First-principles data

* pristine Ni(111), ordered monolayer of the thiol C6HF5S (R-SH → RS* + ½ H2, R = pentafluorophenyl), 3.85 molecules per nm², 2 per cell: rev-vdW-DF2 (remark: not checked against measurements; uncertain by about 0.2 μB) adsorption-induced change in the spin magnetic moment of the ferromagnetic slab -0.4 μB per molecule